Within LDA, CuFe7C2 (space group P4/mmm) (biaxially strained by -1.5% in the (001) plane) is found to have a strain normal to the (001) plane of 0.925 %. Rb4KNaAu2O2 (space group P4/mmm) (-4.5% biaxial strain in the (001) plane) was studied in PBEsol, where its strain normal to the (001) plane equals 2.020 %. Pb4SnS3Te2 (space group I4mm) (biaxially strained by +3% in the (001) plane) was studied in LDA, where its strain normal to the (001) plane equals -0.668 %. Cu2WS4 (space group P-42m) (+1.5% biaxial strain in the (001) plane) was studied in PBE+D3(BJ), where its strain normal to the (001) plane equals -0.879 %. orthorhombic SrCuO2 (biaxially strained by -1.5% in the (001) plane) was studied in PBE (remark: doubtful), where its strain normal to the (001) plane equals 0.895 %. MnZn3 (space group P4/mmm) (biaxially strained by +0.8% in the (001) plane) was studied in PBEsol, where its strain normal to the (001) plane equals -0.841 %. Within r2SCAN, tetragonal Nb5Ge3 (biaxially strained by -2% in the (001) plane) is found to have a strain normal to the (001) plane of 1.696 %. ordered InP0.5As0.5 (space group P-4m2) (biaxially strained by +2.4% in the (001) plane) was studied in PBEsol, where its strain normal to the (001) plane equals -2.680 %. tetragonal WSi2 (space group I4/mmm) (-2.4% biaxial strain in the (001) plane) was studied in PBE, where its strain normal to the (001) plane equals 0.944 %. NiWNb2Mo4 (space group P4/mmm) (biaxially strained by +1% in the (001) plane) was studied in PBE, where its strain normal to the (001) plane equals -0.949 %. ordered SrHf0.5Ti0.5O3 (space group P4/mmm) (biaxially strained by +2% in the (001) plane) was studied in PBEsol, where its strain normal to the (001) plane equals -0.922 %. Within r2SCAN, NbV4Si3 (space group I4/mcm) (biaxially strained by +3.6% in the (001) plane) is found to have a strain normal to the (001) plane of -2.145 %. Within PBE, TbRhSi3 (space group I4mm) (-0.75% biaxial strain in the (001) plane) is found to have a strain normal to the (001) plane of 0.614 %. Pb3SnTi2O9 (space group P4mm) (biaxially strained by -0.5% in the (001) plane) was studied in PBEsol, where its strain normal to the (001) plane equals 1.421 %. Within r2SCAN, W2TeO9 (space group P4/mmm) (+2% biaxial strain in the (001) plane) is found to have a strain normal to the (001) plane of -0.213 %. K2Na2OI2 (space group I4/mmm) (biaxially strained by +1.2% in the (001) plane) was studied in PBEsol, where its strain normal to the (001) plane equals -0.633 %. SrCu2O3 (space group Cmmm) (biaxially strained by -1% in the (001) plane) was studied in PBE (remark: doubtful), where its strain normal to the (001) plane equals 0.805 %. Sc2In2Al3N7 (space group Cm) (biaxially strained by -2.25% in the (001) plane) was studied in PBEsol, where its strain normal to the (001) plane equals 1.568 %. Within PBEsol, anti-K2NiF4-type Ca4Sb2O (biaxially strained by -3% in the (001) plane) is found to have a strain normal to the (001) plane of 1.878 %. Within PBE, ordered Hf0.5Zr0.5O2 (space group P-4m2) (biaxially strained by +3.6% in the (001) plane) is found to have a strain normal to the (001) plane of -1.202 %. ZrTiN2 (space group P4/mmm) (+1.2% biaxial strain in the (001) plane) was studied in PBE, where its strain normal to the (001) plane equals -0.602 %. CuO (space group P42/mmc) (+0.5% biaxial strain in the (001) plane) was studied in LDA, where its strain normal to the (001) plane equals -0.392 %. Within PBEsol, Cu2CdSiSe4 (space group I-4) (biaxially strained by -1.2% in the (001) plane) is found to have a strain normal to the (001) plane of 1.580 %. dihafnium nitride (Hf2N) (space group P42/mnm) (biaxially strained by +2.4% in the (001) plane) was studied in PBEsol, where its strain normal to the (001) plane equals -1.140 %.